Calculated properties

According to HSE06-D3(BJ)//r2SCAN+rVV10, the etch step (*O)2SiF2 + HCl(g) → (*O)SiClF2 + *OH (HCl breaking the Si-O back bond; once the site has reacted with 2 HF) on bare α-quartz SiO2(0001), closed by siloxane bridges (1.44 nm² cell) (remark: one edge is a state of the slab's back) has a calculated band gap of the thin slab before the reaction step, including surface states of 7.52 eV, a highest occupied level of the slab relative to the vacuum level before reaction of -9.76 eV, a lowest unoccupied level of the slab relative to the vacuum level before reaction of -2.25 eV, a calculated electronic gap of the thin slab model at the TS geometry, counting surface states of 6.50 eV and a calculated band gap of the thin slab with adsorbed products, including surface states of 7.32 eV.
At the r2SCAN+rVV10 level, the etch step (*Ge)GeCl3 + Cl2(g) → *GeCl + GeCl4(g) (Cl2 breaking the last Ge-Ge back bond; once the site has reacted with 2 Cl2) on Si0.5Ge0.5(100)-(2×1), with one Cl on each dimer atom (at the Ge that starts bonded to Cl at 2.17, Cl at 2.17, Cl at 2.19 and Ge at 2.57 Å, whose 2.57 Å bond breaks, 1.22 nm² cell) (remark: includes the strain of a crowded layer; its k-points omit Γ, so the gap may be too wide; one random arrangement of the alloy) shows a calculated band gap of the thin slab before the reaction step, including surface states of 1.56 eV.